Q: What does PET-OMat-S (machine-learned potential) give for tetragonal Sr2IrVO6 (space group I4/m)?
A: The lowest zone-center optical phonon frequency (negative if imaginary) is 34.25 cm^-1.